Q: What does r²SCAN+D3(BJ) give for Sb substituting for Mo (site 2 of 2) in TiMo2S6 in Cm (1 in 6)?
A: The lattice parameter a is 12.21 Å, the cell length b is 3.256 Å, the unit-cell edge length c is 9.702 Å, the avg. dopant–NN distance (6 neighbors) is 2.555 Å and the relative change in volume per atom is 3.311 %.

Task: estimate the r2SCAN result for O substituting for S (4-fold site) in CaBiS2Br in C2/m (1 in 12).
Answer: lattice parameter a 13.40 Å, cell length b 4.027 Å, unit-cell edge length c 9.966 Å, avg. dopant–NN distance (4 neighbors) 2.371 Å and relative change in volume per atom -2.593 %

Task: estimate the r2SCAN result for substitutional Zn on the Cu site in Cu<sub>4</sub>PtTa in F-43m, cubic (sublattice concentration 1/16).
Answer: lattice parameter a 6.752 Å, avg. dopant–NN distance (6 neighbors) 2.387 Å and relative change in volume per atom 0.531 %

Task: estimate the PBEsol result for Cd<sub>4</sub>SnSeTe<sub>4</sub> in Fmmm, orthorhombic.
Answer: lattice parameter a 5.965 Å, cell length b 5.980 Å, unit-cell edge length c 30.03 Å, theoretical density 7.178 g/cc, average distance from each atom to its closest neighbor 2.957 Å and average distance from Sn to its 6 nearest neighbors 3.002 Å

Q: What does r2SCAN give for Cd<sub>3</sub>MgSTe<sub>3</sub> in P3m1, trigonal?
A: The lattice parameter a is 4.487 Å and the unit-cell edge length c is 14.71 Å.

Task: estimate the r2SCAN result for substitutional Pt on the Ag site (site 2 of 3) in Cu<sub>4</sub>Ag<sub>5</sub> in C2/m, monoclinic (sublattice concentration 1/20).
Answer: lattice parameter a 4.091 Å, cell length b 4.068 Å, unit-cell edge length c 15.96 Å, avg. dopant–NN distance (13 neighbors) 2.820 Å and relative change in volume per atom -0.502 %

Q: What does r2SCAN give for InAgAu<sub>2</sub>Co in P3m1, trigonal?
A: The lattice parameter a is 4.438 Å, the unit-cell edge length c is 5.540 Å, the theoretical density is 11.87 g/cc, the average distance from each atom to its closest neighbor is 2.668 Å and the shortest nearest-neighbor distance is 2.587 Å.

Q: What does r2SCAN give for In<sub>3</sub>NiY<sub>3</sub>Si<sub>2</sub> in P31m, trigonal?
A: The lattice parameter a is 7.200 Å and the unit-cell edge length c is 4.224 Å.

Q: What does r2SCAN give for substitutional Sn on the Ge site in V<sub>2</sub>Sc<sub>2</sub>Ge<sub>2</sub>N in I4/mmm, tetragonal (sublattice concentration 1/10) (remark: doubtful: the cells may differ in a second way, such as a distortion that only some of them made, so their differences needn't come from the stated change)?
A: The lattice parameter a is 3.922 Å, the unit-cell edge length c is 14.09 Å, the avg. dopant–NN distance (9 neighbors) is 2.913 Å and the relative change in volume per atom is 1.653 %.

Q: What does r2SCAN give for RhY<sub>3</sub>Si<sub>3</sub> in P-1, triclinic?
A: The lattice parameter a is 4.226 Å, the cell length b is 5.698 Å and the unit-cell edge length c is 12.86 Å.

Task: estimate the r2SCAN result for substitutional Ga on the In site (6-fold site) in In<sub>4</sub>PdLa in P2<sub>1</sub>/m, monoclinic (sublattice concentration 1/16).
Answer: lattice parameter a 4.571 Å, cell length b 7.367 Å, unit-cell edge length c 8.818 Å, avg. dopant–NN distance (6 neighbors) 3.112 Å and relative change in volume per atom -0.841 %

Q: What does r2SCAN give for substitutional Sc on the Ti site in Nb<sub>3</sub>Ti<sub>2</sub>Ge<sub>3</sub> in P6<sub>3</sub>/mcm, hexagonal (sublattice concentration 1/8)?
A: The lattice parameter a is 7.640 Å and the avg. dopant–NN distance (8 neighbors) is 2.700 Å.

Q: What does r2SCAN give for Pb substituting for Ga (site 2 of 4) in In2Ga4P5As in P3m1 (1 in 16)?
A: The lattice parameter a is 4.017 Å, the unit-cell edge length c is 19.69 Å, the avg. dopant–NN distance (4 neighbors) is 2.681 Å and the relative change in volume per atom is 2.067 %.

Task: estimate the r²SCAN+rVV10 result for substitutional S on the Se site in CoSeBr in P-1, triclinic (sublattice concentration 1/12).
Answer: lattice parameter a 3.420 Å, cell length b 6.129 Å, unit-cell edge length c 6.281 Å, avg. dopant–NN distance (3 neighbors) 2.203 Å and relative change in volume per atom -0.482 %

Q: What does r2SCAN give for Pd<sub>4</sub>LaSr<sub>3</sub> in P4/mmm, tetragonal?
A: The lattice parameter a is 3.710 Å and the unit-cell edge length c is 14.78 Å.

Q: What does PBEsol give for substitutional Fe on the Ni site (next to 3 B and 10 Ni) in Ni<sub>3</sub>B in P1, triclinic (sublattice concentration 1/24)?
A: The lattice parameter a is 4.137 Å, the cell length b is 6.254 Å, the unit-cell edge length c is 6.262 Å, the avg. dopant–NN distance (13 neighbors) is 2.403 Å and the relative change in volume per atom is 0.258 %.